Calculated properties

## Mn3Co [#225]
GGA-PBEsol results
remark: doubtful
minimum optical phonon frequency ω_min at the Γ point (imaginary modes negative): 236.1 cm⁻¹

## Mn2Au3Al [#99]
MACE-MPA-0 (machine-learned potential) results
minimum optical phonon frequency ω_min at the Γ point (imaginary modes negative): 54.75 cm⁻¹

## LaAg2Al2 [P4/nmm]
PET-MAD-S 1.6 (machine-learned potential) results
minimum optical phonon frequency ω_min at the Γ point (imaginary modes negative): 65.00 cm⁻¹

## Mn3Fe2Co [Cmm2]
MACE-MPA-0 (machine-learned potential) results
minimum optical phonon frequency ω_min at the Γ point (imaginary modes negative): 21.83 cm⁻¹

## VFe2Pt3 [#123]
PET-OMat-S (machine-learned potential) results
minimum optical phonon frequency ω_min at the Γ point (imaginary modes negative): 61.02 cm⁻¹

## Ta5Sn [#65]
GGA-PBEsol results
minimum optical phonon frequency ω_min at the Γ point (imaginary modes negative): 65.26 cm⁻¹

## Th2S2SeH2 [#166]
rVV10 results
minimum optical phonon frequency ω_min at the Γ point (imaginary modes negative): 47.00 cm⁻¹

## Zr2Sn [P63/mmc]
GGA-PBEsol results
minimum optical phonon frequency ω_min at the Γ point (imaginary modes negative): 69.75 cm⁻¹

## NbWMo2 [#216]
GGA-PBEsol results
minimum optical phonon frequency ω_min at the Γ point (imaginary modes negative): 187.4 cm⁻¹

## Yb5Si3 [#193]
PET-OMat-S (machine-learned potential) results
minimum optical phonon frequency ω_min at the Γ point (imaginary modes negative): 20.62 cm⁻¹

## BaMoF6 [#148]
GGA-PBEsol results
minimum optical phonon frequency ω_min at the Γ point (imaginary modes negative): 19.96 cm⁻¹

## La2Pd2Ge [#127]
MACE-MPA-0 (machine-learned potential) results
minimum optical phonon frequency ω_min at the Γ point (imaginary modes negative): 35.60 cm⁻¹

## InAl4As3Sb2 [C2]
PET-OMat-S (machine-learned potential) results
minimum optical phonon frequency ω_min at the Γ point (imaginary modes negative): 68.85 cm⁻¹

## ScZrNi2 [#225]
GGA-PBEsol results
minimum optical phonon frequency ω_min at the Γ point (imaginary modes negative): 72.66 cm⁻¹

## Pd2Si [#129]
GGA-PBEsol results
minimum optical phonon frequency ω_min at the Γ point (imaginary modes negative): 72.70 cm⁻¹

## MnRuCoSn [#216]
MACE-MPA-0 (machine-learned potential) results
minimum optical phonon frequency ω_min at the Γ point (imaginary modes negative): 183.9 cm⁻¹

## LiLuNiGe [F-43m]
GGA-PBEsol results
minimum optical phonon frequency ω_min at the Γ point (imaginary modes negative): 162.9 cm⁻¹

## Ta3Mo4 [I4/mmm]
GGA-PBEsol results
minimum optical phonon frequency ω_min at the Γ point (imaginary modes negative): 71.00 cm⁻¹

## Nb2WSi2 [#127]
GGA-PBEsol results
minimum optical phonon frequency ω_min at the Γ point (imaginary modes negative): 111.3 cm⁻¹

## Ta3W3Mo2 [#71]
EAM (force field) results
minimum optical phonon frequency ω_min at the Γ point (imaginary modes negative): 76.04 cm⁻¹

## Sn3S4Se2 [#146]
rVV10 results
minimum optical phonon frequency ω_min at the Γ point (imaginary modes negative): 61.84 cm⁻¹

## Pd3Cu2In [#65]
GGA-PBEsol results
minimum optical phonon frequency ω_min at the Γ point (imaginary modes negative): 78.62 cm⁻¹

## ScTiIr [#62]
MACE-MPA-0 (machine-learned potential) results
minimum optical phonon frequency ω_min at the Γ point (imaginary modes negative): 63.35 cm⁻¹

## LiRuO3 [#161]
GGA-PBEsol results
minimum optical phonon frequency ω_min at the Γ point (imaginary modes negative): 169.3 cm⁻¹